Formula; System; Method; Remark; Oxygen-17 quadrupolar coupling C_Q [MHz]
a-InGaZnO4; "O atom (bonded to 2 In, 1 Ga and 1 Zn; 3.07 Å from the defect) at an O vacancy holding one H (charge +1; as H on metal; the missing O was bonded to 1 Ga and 3 Zn; nearest metals Zn at 1.8 Å, Zn at 1.9 Å, Zn at 2.6 Å, Ga at 3.0 Å and In at 3.4 Å)"; LAK on r²SCAN geometries; "such values missed their lab check; a learned potential made the glass"; -1.32